DFT results

Crystal	Space group	Theory	Result
CaLa4N4	I4/m	r2SCAN meta-GGA	magnetic moment 0.11 μB/atom
BaLa2Sb2	P4/mbm	r2SCAN+rVV10	magnetic moment 0.00 μB/atom
BaSrCu2S2F2	P4mm	r2SCAN meta-GGA	electron DOS mass mde 0.82 m0; conduction-band effective DOS at 300 K 1.9e+19 cm⁻³; energy difference between the first and second conduction bands 0.07 eV; effective mass (holes) 1.4 m0; mdh* 4.3 m0; effective density of states at the valence band edge at 300 K 2.3e+20 cm⁻³
MnFe2Pt	I4/mmm	r2SCAN meta-GGA	magnitude of the spin contribution to the manganese magnetic moment in the presence of SOC 3.69 μB; magnitude of the spin contribution to the iron magnetic moment in the presence of SOC 2.96 μB; total ms (with SOC) 2.10 μB per formula unit